First-principles data

* PbCdSSe (space group R3m): PBE0 theoretical lowest direct band-gap energy E_dir 2.648 eV
* Sn₂HfS₅Se (space group Cm), under 1.5 GPa: MS2 theoretical lowest direct band-gap energy E_dir 1.278 eV
* BaYNaTe₃ (barium yttrium sodium telluride) (space group Cmcm), with the lattice vectors of BaYAgTe₃: DFT (PBEsol) theoretical lowest direct band-gap energy E_dir 0.918 eV
* arsenic trifluoride (space group Ama2): HSEsol theoretical lowest direct band-gap energy E_dir 7.032 eV, median energy of optical transitions 10.98 eV
* pseudowollastonite-type strontium metasilicate: HSE06 hybrid DFT theoretical lowest direct band-gap energy E_dir 6.478 eV
* CH₃N₃O₂S (space group P1̄), under uniaxial strain of +3% in the [001] direction, other dimensions fixed: HSE06+D3 theoretical lowest direct band-gap energy E_dir 5.897 eV, hole effective mass mh* harmonically averaged over directions 4.977 m_0, energy difference ΔE with respect to the unstrained lattice 0.003 meV per atom, tension-positive uniaxial stress 0.422 GPa
* CSi7 (space group P-4m2): MS2 (remark: doubtful: the gap is so narrow that the bands may be crossed or inverted) theoretical lowest direct band-gap energy E_dir 0.066 eV
* PbHg2ZnTe4 (space group R3m): GW (G0W0 from r2SCAN) theoretical lowest direct band-gap energy E_dir 0.729 eV
* C2N2Te3 (space group Pnma), at 1 GPa: HLE17 theoretical lowest direct band-gap energy E_dir 1.657 eV
* AlAsSiS (space group P3m1), (0001) in-plane biaxial strain of +0.5%: RS-DDH theoretical lowest direct band-gap energy E_dir 2.745 eV, median energy of optical transitions 5.644 eV
* BeCdHgSe3 (space group P3m1): M06-2X theoretical lowest direct band-gap energy E_dir 3.735 eV
* Rb2HgSe2 (space group C2/m): HSE06 hybrid DFT theoretical lowest direct band-gap energy E_dir 2.389 eV, hole effective mass mh* harmonically averaged over directions 1.032 m_0
* RbAgHgSe₂ (rubidium silver mercury selenide) (space group I4̄m2): HSE06 hybrid DFT theoretical lowest direct band-gap energy E_dir 0.954 eV
* hafnium silicate (space group F4̄3m), uniaxially strained by -1.2% along [110]: GW (G0W0 from PBE) theoretical lowest direct band-gap energy E_dir 7.042 eV
* carbonyl sulfide (space group R3m), under 8 GPa: HSE06+D3 theoretical lowest direct band-gap energy E_dir 5.299 eV
* cesium hydride (space group Pm3̄m), (111) in-plane biaxial strain of +3%: DFT-LDA theoretical lowest direct band-gap energy E_dir 2.328 eV [measured: CsH (Fm-3m): band gap 4.4 eV (at zero pressure)]
* Zn2LiGaSe4 (space group Amm2): PBE0 theoretical lowest direct band-gap energy E_dir 1.867 eV, median energy of optical transitions 7.195 eV
* 3R graphite (carbon), uniaxially strained by -1% along [0001]: SCC-DFTB+LJ (tight binding) (remark: doubtful: the gap is so narrow that the bands may be crossed or inverted) theoretical lowest direct band-gap energy E_dir 0.034 eV [measured: unstrained C (diamond, Fd-3m): smallest direct gap 7.0 eV (approximate, optical spectrum threshold)]
* silicon carbide (space group P3m1), (112̄0) in-plane biaxial strain of +2%: GW (G0W0 from r2SCAN) theoretical lowest direct band-gap energy E_dir 3.894 eV [measured: unstrained SiC (3C, F-43m): smallest direct gap 6.0 eV (298 K)]
* Ca₂SbTaO₆ (space group R3̄), under 6 GPa: GLLB-SC theoretical lowest direct band-gap energy E_dir 2.618 eV
* C₆H₂₂N₂O₆P₂ (space group P2₁/c): r2SCAN+D3(BJ) theoretical lowest direct band-gap energy E_dir 7.093 eV
* krypton (space group Fm3̄m): HISS theoretical lowest direct band-gap energy E_dir 9.284 eV [measured: Kr (solid, Fm-3m): band gap 11.6 eV (single crystal)]
* HfAl₂F₈ (hafnium aluminum fluoride) (space group C2/m): r2SCAN meta-GGA theoretical lowest direct band-gap energy E_dir 2.898 eV
* zinc orthostannate (space group C2/m): r2SCAN meta-GGA theoretical lowest direct band-gap energy E_dir 1.838 eV
* Pb₅Zn₃Se₄Te₄ (space group Cm), with the lattice vectors of Zn₃Hg₅Se₄Te₄: DFT-LDA theoretical lowest direct band-gap energy E_dir 0.491 eV
* SnZnHf₂O₆ (tin zinc hafnium oxide) (space group R3): N12-SX theoretical lowest direct band-gap energy E_dir 4.503 eV, median energy of optical transitions 8.812 eV
* Si₆CSn₄Ge (space group P1), (010) in-plane biaxial strain of -0.5%: r2SCAN meta-GGA (remark: doubtful: the gap is so narrow that the bands may be crossed or inverted) theoretical lowest direct band-gap energy E_dir 0.047 eV
* C₂N₂Te (space group Cmce), under 3 GPa: r2SCAN+D3(BJ) theoretical lowest direct band-gap energy E_dir 3.186 eV
* C₆H₁₂N₃OP (space group R3m), under 4 GPa: HSE06+D3 theoretical lowest direct band-gap energy E_dir 5.648 eV, hole effective mass mh* harmonically averaged over directions 1.779 m_0
* Ga₂BPAs₂ (space group Imm2): evGW0@r2SCAN theoretical lowest direct band-gap energy E_dir 1.397 eV
* C₂N₂Se₂ (space group P2₁2₁2₁): MN12-SX theoretical lowest direct band-gap energy E_dir 3.551 eV
* CsGeBiCl₆ (space group P312): HISS theoretical lowest direct band-gap energy E_dir 4.452 eV, C11 6.00 GPa, C12 33.40 GPa, C13 9.14 GPa, C33 13.28 GPa, C44 5.27 GPa